Computed values

crystal  space group  functional  remark  result
Ga3AlP2Sb2  Pmm2  PBEsol  -  arithmetic mean of the Voigt and Reuss shear moduli 38.21 GPa; Hill Young's modulus E_H 95.98 GPa; Poisson's ratio from the Hill-averaged bulk and shear moduli 0.256; empirical-model Hv 5.769 GPa
GaSi2P  I-42d  HSE06  -  arithmetic mean of the Voigt and Reuss shear moduli 61.87 GPa; Hill Young's modulus E_H 150.3 GPa; c11 150.7 GPa; c12 58.28 GPa; c13 56.84 GPa; c33 145.5 GPa
Cu3GeO4  Pmn2_1  MACE-MPA-0 (machine-learned potential)  -  arithmetic mean of the Voigt and Reuss shear moduli 24.89 GPa; Hill Young's modulus E_H 65.59 GPa; Poisson's ratio from the Hill-averaged bulk and shear moduli 0.318; longitudinal acoustic velocity (polycrystalline average) 4.056 km/s; v_t (polycrystal) 2.096 km/s; Debye temperature from elastic constants 305.2 K
InMn  P4/mmm  HISS  doubtful  arithmetic mean of the Voigt and Reuss shear moduli 29.67 GPa; Hill Young's modulus E_H 76.16 GPa; c11 99.39 GPa; c12 40.67 GPa; c13 35.61 GPa; c33 104.6 GPa